| crystal | space group | system | method | remark | E_f [eV] |
|---|---|---|---|---|---|
| VRuFePt | Pmmm | neutral vanadium on the Fe site, supercell size: 32 atoms, reference: pure elements | GGA-PBEsol | doubtful | -0.3 |
| Ti3HfCN3 | Amm2 | V_C⁰ center, supercell size: 32 atoms, reference: pure elements | HSE06 hybrid DFT | doubtful: it includes the strain energy of another functional's geometry | 1.7 |
| Zr6CoSn2 | P-62m | V_Zr⁰ center (14-fold site), supercell size: 27 atoms, reference: pure elements | GGA-PBEsol | - | 3.2 |
| Sr2Au3Bi | Fmmm | neutral Au interstitial, 36-atom cell, from the pure elements | r2SCAN meta-GGA | - | 0.8 |
| In5AlN6 | P3m1 | V_In⁰ center (site 4 of 5), supercell size: 36 atoms, reference: pure elements | SevenNet-l3i5 (machine-learned potential) | - | 6.3 |
| InAl2N3 | Imm2 | H_i⁰ center, supercell size: 54 atoms, reference: pure elements | vdW-DF2 | doubtful: it includes the strain energy of another functional's geometry | 2.3 |
| Ti3Mo13 | Amm2 | V_Mo⁰ center (site 1 of 7), supercell of 32 atoms, under titanium-rich conditions | HSE06 hybrid DFT | doubtful: it includes the strain energy of another functional's geometry | 3.9 |
| Sc2PdCu | P4/mmm | V_Sc⁰ center, supercell size: 32 atoms, reference: pure elements | SevenNet-l3i5 (machine-learned potential) | - | 2.0 |
| Cd5ZnS4Te2 | P3m1 | V_S⁰ center (site 3 of 4), supercell size: 36 atoms, reference: pure elements | HSE06 hybrid DFT | - | 3.5 |
| Ba4As | I4/m | neutral As vacancy, 25-atom cell, Ba-rich | GGA-PBEsol | - | 0.5 |
| LaNi3Cu2 | P6/mmm | neutral Cu vacancy, 36-atom cell, from the pure elements | r²SCAN+SOC | doubtful: it includes the strain energy of another functional's geometry | 0.8 |
| RhAl5 | I4/mcm | V_Al⁰ center (9-fold site), supercell of 48 atoms, under aluminum-rich conditions | GGA-PBEsol | - | 1.5 |
| Pt4S3Te5 | P3m1 | neutral Pt vacancy (site 4 of 4), 36-atom cell, from the pure elements | rVV10 | - | 2.7 |
| NbPt3 | I4/mmm | V_Pt⁰ center (site 1 of 2), supercell of 36 atoms, under platinum-rich conditions | BEEF-vdW | doubtful: it includes the strain energy of another functional's geometry | 1.3 |
| CsMg2Cd2As3 | Pmmm | V_As⁰ center (4-fold site), supercell size: 32 atoms, reference: pure elements | GGA-PBEsol | - | 2.0 |
| Pd8InAl2 | P-1 | V_Al⁰ center, supercell size: 33 atoms, reference: pure elements | r2SCAN meta-GGA | - | 3.2 |
| Mn2Pt9Sn | P4/mmm | Sn_Mn⁰ center, supercell size: 24 atoms, reference: pure elements | MACE-MPA-0 (machine-learned potential) | - | 0.1 |
| MgSnC2O6 | R-3 | neutral C vacancy, 40-atom cell, from the pure elements | TM | doubtful: it includes the strain energy of another functional's geometry | 4.8 |
| Ga8NP7 | R3 | Ga_P⁰ center (site 3 of 3), supercell size: 32 atoms, reference: pure elements | r2SCAN meta-GGA | - | 1.4 |
| Y4PtGa3 | P1 | Ga_Y⁰ center (next to 3 Ga and 4 Pt), supercell size: 32 atoms, reference: pure elements | r²SCAN+SOC | doubtful: it includes the strain energy of another functional's geometry | 1.9 |
| CuInCrS4 | Imma | Cr_i⁰ center, supercell size: 28 atoms, reference: pure elements | GGA-PBEsol | - | -1.2 |
| SmTl | Pm-3m | neutral Sm vacancy, 32-atom cell, Sm-rich | MACE-MPA-0 (machine-learned potential) | - | 1.3 |
| Th2NAsO | P3m1 | V_N⁰ center, supercell size: 30 atoms, reference: pure elements | MS-B86bl | doubtful: it includes the strain energy of another functional's geometry | 3.3 |
| Ga6P2AsSb3 | P3m1 | Sb_P⁰ center (site 1 of 2), supercell size: 36 atoms, reference: pure elements | TM | doubtful: it includes the strain energy of another functional's geometry | 0.2 |
| YMn4Al8 | I4/mmm | neutral Y-on-Al antisite (12-fold site), 26-atom cell, from the pure elements | r2SCAN meta-GGA | - | 3.0 |
| Y2PdGe2 | P4/mbm | neutral Y vacancy, 30-atom cell, from the pure elements | SevenNet-0 (machine-learned potential) | - | 2.9 |
| K3TeH | Pm-3m | V_K⁰ center, supercell size: 40 atoms, reference: pure elements | r²SCAN+D3(BJ)-ATM | - | 2.9 |
| In2Ga3BAs6 | Pmm2 | V_In⁰ center (site 1 of 2), supercell size: 24 atoms, reference: pure elements | MACE-MPA-0 (machine-learned potential) | - | 1.8 |
| MgRu6As4 | P-6m2 | neutral Ru vacancy (11-fold site), 33-atom cell, from the pure elements | HSE06 hybrid DFT | doubtful: it includes the strain energy of another functional's geometry | 1.3 |
| In3Ga3As2Sb4 | P3m1 | neutral As-on-Ga antisite (site 1 of 3), 36-atom cell, from the pure elements | r2SCAN meta-GGA | - | 1.6 |
| Cd5HgSSe5 | R3 | neutral Cd interstitial, 24-atom cell, from the pure elements | HSE06 hybrid DFT | doubtful: it includes the strain energy of another functional's geometry | 0.9 |
| LaOH | R-3m | V_La⁰ center, supercell size: 24 atoms, reference: pure elements | r2SCAN meta-GGA | - | 11.7 |